DFT results

| crystal | space group | case | method | remark | result |
|---|---|---|---|---|---|
| Ti2TaRuAl8 | Amm2, orthorhombic | Ta(Ti)[0] defect (site 2 of 2), 36-atom simulation cell, with respect to the elemental phases | r²SCAN | doubtful: it includes the strain energy of another functional's geometry | E_form 0.6 eV |
| half-Heusler TaRuSb | - | Co(Ru) defect, 1 of 8 replaced | MACE-MPA-0 (machine-learned potential) | - | substitution energy E_sub 0.6 eV |